compound & space group & case & method & remark & result \\
\hline
GaAs & - & arsenic-site vacancy, μ$_{tot}$(q = +3) = 0 μB, μ$_{tot}$(q = +2) = 1 μB & DFT (r2SCAN) & one charge is never the lowest (negative U); one charge would lose its carrier to a band; such barriers missed their lab check, and real ones can be far lower & E$_b$,p (classical, CC diagram, q = +2 before capture) 0.11 eV; activation barrier for capture of a hole at charge +2, Marcus model 0.11 eV \\
wurtzite GaN & P63mc & interstitial Ru, net spin 1 μB at charge +1 and 0 μB at charge 0, in a metastable form at charge +1 & HISS & one charge is never the lowest (negative U); the spin is unsure; such values missed their lab check & relaxation energy in charge state +1, from the equilibrium geometry of charge state 0 0.55 eV; S$_{HR}$ in charge state +1, from the geometry of charge state 0 11; ħΩ (charge +1, +1/0 configuration coordinate) 45 meV; relaxation energy in charge state 0, from the equilibrium geometry of charge state +1 0.57 eV; S$_{HR}$ in charge state 0, from the geometry of charge state +1 11; ħΩ (charge 0, +1/0 configuration coordinate) 47 meV \\
fluorinated anatase TiO2(101), with 10.3 F per nm² & - & reaction Ti* + 4 F* + 4 Hhfac(g) → Ti vacancy + Ti(hfac)4(g) + 4 HF(g) at a top Ti atom (originally bonded to 4 O and 2 F), 1.16 nm² cell & rev-vdW-DF2//r2SCAN+rVV10 & r2SCAN+rVV10 missed its lab check on which materials etch & overall reaction energy per atom removed 3.89 eV \\
surface reaction AlH$_3$Cl(ads) + MoO$_2$Cl(ads) → MoHO$_2$Cl(ads) + AlH$_2$Cl(ads) on Mo(110) & - & - & harmonic transition-state theory on r2SCAN+rVV10//rev-vdW-DF2 & the same calculation in rev-vdW-DF2 missed its lab check on barriers; the barrier may be far too high, as the path may not begin at the reactant's lowest pose; the path may not begin at the reactant's pose; only an estimate, as no saddle converged & lg(k$_{rev}$/s⁻¹) at 300 °C, site-normalised, unit coverages -0.9 \\
clean Si(100)-p(2×2) with buckled dimers & - & surface Si atom (bonded to 4 Si, and to Hf of the adsorbate; 1.5 Å below the adsorbate-free surface's top heavy atom) beside the adsorbed product of the step HfCp(NMe2)3 → Hf(C5H5)(NMe2)2* + NMe2*, at a coverage of 0.85/nm² & r2SCAN ΔSCF on r2SCAN+rVV10 geometries & its lab check passed, but had no case like this; the product may have lower forms & Si 2p3/2 binding energy (referenced to the vacuum level of the adsorbate-free surface, calibrated to one measured line) 104.42 eV; Si 2p3/2 binding energy shift relative to the substrate peak 0.18 eV; initial-state Si 2p3/2 chemical shift referenced to the substrate signal 0.22 eV; final-state contribution to the Si 2p3/2 core-level shift relative to the substrate peak -0.04 eV \\
a-InGaZnO$_4$ obtained at a quenching rate of 3 K ps⁻¹ & - & Ga atom (bonded to 4 O; to 5 O without the defect; 3.45 Å from the defect) at interstitial H (charge -1; as H on metal; nearest metals In at 1.8 Å, Ga at 2.1 Å, Ga at 2.6 Å, Ga at 2.8 Å and Ga at 2.8 Å) & HSE06 on r2SCAN geometries & such values missed their lab check; a learned potential made the glass; usually not the lowest form at this charge; includes a lasting rearrangement of the glass & ⁷¹Ga QCC (C_Q) -20.8 MHz \\
polar orthorhombic Hf$_{0.5}$Zr$_{0.5}$O$_2$ (space group Pca2₁) & - & (111) film, +3% biaxial strain, Hf$_{16}$Zr$_{16}$O$_{64}$ SQS cell, single domain, axis 1 = long axis, axis 3 ∥ P (fluorite reference) & r2SCAN+rVV10 & not checked against measurements & 33 component of the piezoelectric stress tensor e -1.85 C/m2; 31 component of the piezoelectric stress tensor e -3.53 C/m2; 32 component of the piezoelectric stress tensor e -2.33 C/m2; 15 component of the piezoelectric stress tensor e -0.56 C/m2; 24 component of the piezoelectric stress tensor e 0.73 C/m2 \\
hydroxylated (0001) slab of wurtzite ZnO (bridging OH: 5.6 nm⁻²) & - & surface O atom (bonded to 2 H and Zn; donating an H bond to Cl, donating an H bond to O; 0.7 Å above the adsorbate-free surface's top heavy atom) beside reacted SiCl4 (split into Cl3Si (on O) and Cl (on Zn)), at a coverage of 0.92/nm² & r2SCAN on r2SCAN+rVV10 geometries & the slab has an unscreened polarization field; other products may be lower & ground-state Bader charge of O -1.33 e; O Bader charge (core-hole state, incl. hole charge) -1.07 e \\
a-Al$_2$O$_3$ (7.2 OH/nm²) & - & reaction OH* + triazole → C2H2N3* + H2O (triazole = 1,2,4-triazole), supercell area 1.11 nm², p$_{gas}$ = 10 Pa & transition-state theory on ωB97M-V//r2SCAN+rVV10 & r2SCAN+rVV10 missed its lab check on sticking probabilities; a lower path may exist; includes a surface proton's move; one patch of a glass that a learned potential made; other bonds change too; the slab has a lower form & Arrhenius activation energy at 250 °C, relative to the adsorbed state 1.03 eV; log k (base 10, k in s⁻¹) for the surface reaction from the adsorbed state at 250 °C 2.2 \\
AlN:Ca,Ta (16.7 and 8.33 cat%, respectively), layered hexagonal structure with the layers fixed flat & - & 0 GPa, Al$_{36}$Ca$_8$Ta$_4$N$_{48}$ quasirandom supercell, single configuration & DFT-PBEsol & not checked against measurements & ΔE relative to wurtzite 159.9 meV per formula unit \\
BiBr$_3$ as a crystalline solid & - & molecular solid crystallizing in P21/c, primitive cell containing 4 formula units & r2SCAN+rVV10//rev-vdW-DF2 & the same calculation in rev-vdW-DF2 missed its lab check on differences between like compounds; melting and decomposition are ignored; the crystal's bond lengths may be wrong, to judge by measurements; the molecule's bonding changes as it leaves the crystal & log10 VP (Pa, 25 °C) -6.8; log10 VP (Pa, 200 °C) 1.2; log10 VP (Pa, 250 °C) 2.5; log10 VP (Pa, 300 °C) 3.5; temperature for a sublimation pressure of 1 Torr 509 K \\
Ge•(Si₂Ge) dangling bond near the relaxed Si$_{0.5}$Ge$_{0.5}$(001)/SiO$_2$ boundary & - & 0.5 Å into the Si0.5Ge0.5 from interface 2, total charge 0, reaction: Ge• + H2 → Ge-H + H & HISS & one path at one site in one model; the released atom ends up bonded, not free; the reactants have a lower arrangement; the same calculation in HSE06 missed its lab check & energy of the reaction-path starting point relative to the neutral dangling bond and H$_2$ at infinite separation 0.75 eV \\
ferroelectric Pca2_1 Hf$_{0.5}$Zr$_{0.5}$O$_2$(111) film sandwiched between Ru(0001) electrodes under short-circuit conditions & - & 6 cation planes thick, ordered alloy, hcp Ru strained to fit the film, abrupt single-domain model, polarization counted from cubic fluorite, with Ta in place of all the outermost cations and 1/2 O added for each outermost cation at its top interface, polarized away from the top interface, at the interface that the polarization points toward & r2SCAN+rVV10 & not checked against measurements & vertical distance between the outermost film cations and the electrode's surface plane 2.77 Å; buckling Δz of the first electrode plane 0.15 Å; areal charge density σ of the nearer electrode half from Bader analysis -0.90 e/nm²; average Bader charge per O atom in the film's outermost O layer -1.27 e; maximum protrusion of film oxygen beyond the film's outermost cations 0.77 Å \\
ZrO$_2$ in the tetragonal P42/nmc phase with 6.25% carbon substitution on the cation sublattice & - & 0 GPa, Zr$_{30}$C$_2$O$_{64}$ quasirandom supercell, single configuration & r2SCAN+rVV10 & this method missed its lab check; the tetragonal cell is distorted, and is tetragonal only on average & average low-frequency dielectric constant at constant strain 30.2; lowest eigenvalue of the clamped static dielectric tensor 23.2; middle eigenvalue of the static dielectric tensor at fixed strain 32.0; largest eigenvalue of the static dielectric tensor at fixed strain 35.4 \\
polar orthorhombic (Pca21) Hf0.5Zr0.5O2 with Ni on 6.25% of the cation sites and compensating vacancies on 3.12% of the O sites & - & stress-free, one quasi-random Hf15Zr15Ni2O62 cell & DFT (r2SCAN) & not checked against measurements & Hill bulk modulus, B$_H$ 204 GPa; Hill average of the shear modulus, μ$_H$ 96 GPa \\
the gas-phase reaction TiF(OH)3 → TiF(OH)2 + OH & - & - & r2SCAN-D4//PBE0-D3(BJ) & not checked against measurements & bond dissociation enthalpy, ΔH_298 458.4 kJ mol⁻¹ \\